NH₃ on the (101̄1) surface of ruthenium
functional: optB88-vdW//rev-vdW-DF2
remark: the same calculation in rev-vdW-DF2 missed its lab check on binding energies
harmonic ΔG_ads at 200 °C, 10 Pa: -0.11 eV
harmonic ΔG_ads at 300 °C, 10 Pa: 0.10 eV
harmonic ΔG_ads at 400 °C, 10 Pa: 0.31 eV

scandium trialuminide (space group Pm3̄m, No. 221), (111) antiphase boundary, with a shift of 1/2[1-10]
functional: r2SCAN meta-GGA
remark: rough
excess volume per unit fault area, ΔV/A: 0.19 Å

CH₃F(a) → CH₃(a) + F(a) on the Ir(111) facet
functional: r2SCAN+rVV10//rev-vdW-DF2
remark: the same calculation in rev-vdW-DF2 missed its lab check; only an estimate, as no saddle converged
forward barrier Ea,fwd, referenced to the adsorbed reactant: 0.88 eV
TS energy vs. gas-phase reactant: 0.54 eV

CH₃CH₂C(O)CHCHCCHCH on the (110) surface of molybdenum
functional: rev-vdW-DF2
nearest-neighbour C_ads–Mo_surf distance: 2.15 Å
nearest-neighbour H_ads–Mo_surf distance: 2.01 Å
nearest-neighbour O_ads–Mo_surf distance: 2.14 Å
maximum C-C bond length within the adsorbate: 1.52 Å
r(C–H) within the adsorbate: 1.16 Å
r(C–O) within the adsorbate: 1.37 Å

a shorted capacitor of polar (Pca21) Hf0.5Zr0.5O2 (001) between C-ended TaC(111) electrodes, 8 cation planes thick, ordered alloy, rock-salt TaC strained to fit the film, single domain, polarization counted from cubic fluorite
functional: RPBE on r2SCAN+rVV10 geometries
remark: not checked against measurements; an electrode reconstructed; an interface reacted
Ez in the film (+z along the out-of-plane polarization): 1.1 MV/cm

freestanding (011)-oriented HfO₂ thin film 8 cation layers thick, cut from the ferroelectric orthorhombic Pca2_1 phase, polar axis c, at -3% biaxial strain, with 1 × (OH⁻ added on the positive face and H⁺ added on the negative face) per 35 Å² cell
functional: PBEsol on r2SCAN+rVV10 geometries
remark: not checked against measurements; it may have no barrier to the lower form; only metastable
surface energy (mean of both faces, relative to the equally strained crystal and free H2O at 0 K): 1.1 J/m2
energy relative to the bulk monoclinic (P21/c) phase without strain and free H2O at 0 K: 434.4 meV per cation
H₂O uptake energy of the bare film, normalised to the number of charge pairs placed on its faces (negative if favourable): -4.357 eV

nitrogen-containing SiO₂ on the ±(0001) surfaces of 4H-SiC, mean line of the regular O atoms inside the amorphous SiO2 in a stack
functional: PBEsol on HSE06 geometries
remark: one small model of the interface
SD of the initial-state O 1s CLS over atomic sites: 0.13 eV

germanium, argon in an interstitial position, with the pure elements as reservoirs
functional: rev-vdW-DF2 with HSE06 band edges
remark: an unsure finite-size correction; a lower state may be missing; not checked against measurements
midgap formation energy: 4.72 eV
q minimizing the formation energy E_f(q) at EF = Eg/2 above the VBM: 0.00 e

Zr (space group P63/mmc), Ni on Zr's site
functional: RPBE on r2SCAN geometries
remark: not checked against measurements
dissolution energy of Ni, referenced to bulk Ni: 0.47 eV

hydrogen-passivated (2×1) reconstruction of the silicon (001) surface, outside the reaction site, reaction BH3(g) → BH2* + H* (dissociative adsorption; BH2 goes to the Ge atom and H to the Si atom) at the two atoms of one dimer (bare Si and bare Ge), 2.36 nm² cell
functional: RPBE//r2SCAN+rVV10
remark: r2SCAN+rVV10 missed its lab check on barriers; other bonds change too
reverse barrier height Eb,rev: 0.27 eV

Ni-terminated δ-Ni₂Si(100) with O substituted for one Si atom 0.6 Å below the surface, axes b < a < c
functional: r2SCAN+rVV10 on rescaled rev-vdW-DF2 geometries
remark: the same calculation in rev-vdW-DF2 missed its lab check on pure metals; the clean slab may be magnetic
reaction energy for substituting O for Si, consuming H₂O(g) and releasing H₂(g) and Si(s): 2.07 eV

4H-SiC (space group P63mc), F on C's site next to interstitial F, 4H polytype, charge +1, spin 1/2, on the quasi-cubic site of C, about C1 symmetry, nucleus: F with 2 Si at 1.76 to 1.82 Å, part of the defect, 1.82 Å from the atom with the most spin
functional: PBEsol on HSE06 geometries
remark: probably depends on the cell's size
local spin population from Voronoi analysis: 0.030 electrons